crystal; symmetry; case; method; remark; engineering shear strain γ at the ideal shear strength [%]
hexagonal C1 W1; P-6m2, hexagonal; WC-type structure, in shear on (0001) along [2-1-10], other stresses relaxed; RPBE; "not checked against measurements; in r2SCAN an instability sets in before the peak"; 22.9
tetragonal In; I4/mmm, tetragonal; body-centred tetragonal structure, in shear on (011) along [11-1], other stresses relaxed; r2SCAN; "not checked against measurements; in r2SCAN the structure is unstable, or nearly so, even before it's strained; so low a stress is rough, and there may be a later peak; the functionals may not fail in the same way; earlier instabilities weren't tested"; 4.4
cubic C1 Hf1; Fm-3m, cubic; in shear on (111) along [11-2], other stresses relaxed; r2SCAN; "not checked against measurements; in r2SCAN an instability sets in before the peak"; 42
CoSi2; Fm-3m; fluorite-type structure, in shear on (110) along [001], other stresses relaxed; r2SCAN; "not checked against measurements; the structure may change to another form before the highest stress; in r2SCAN an instability sets in before the peak"; 35